Computed values

HSE06 hybrid DFT predicts that Ga on As's site near the interface of HfO2 on GaAs(110) (3.1 Å into the GaAs from interface 1, the upper (110) face of GaAs against HfO2, at a site bonded to 4 Ga) (remark: one site in one model; a metastable level; this method missed its lab check; includes rebonding) has a position of the vertical 0 → -1 level above the top of the valence band of GaAs of 1.86 eV, a relaxation energy after the vertical transition from charge 0 to -1 of 1.01 eV, a position of the vertical -1 → 0 level above the top of the valence band of GaAs of 0.10 eV, a relaxation energy after the vertical transition from charge -1 to 0 of 0.75 eV and a mass-weighted atomic displacement on charge capture or emission, ΔQ (0/-1) of 18.4 amu^½ Å.
HSE06 hybrid DFT gives an As vacancy near the pseudomorphic In0.5Ga0.5P/GaAs(001) interface (depth 4.9 Å in GaAs from interface 1, 4 Ga nearest neighbours) (remark: one site in one model; a metastable level; this method missed its lab check) a position of the vertical +1 → 0 level above the top of the valence band of GaAs of 1.17 eV, a relaxation energy after the vertical transition from charge +1 to 0 of 0.41 eV, a position of the vertical 0 → +1 level above the top of the valence band of GaAs of 0.36 eV, a relaxation energy after the vertical transition from charge 0 to +1 of 0.39 eV and a mass-weighted atomic displacement on charge capture or emission, ΔQ (+1/0) of 6.3 amu^½ Å.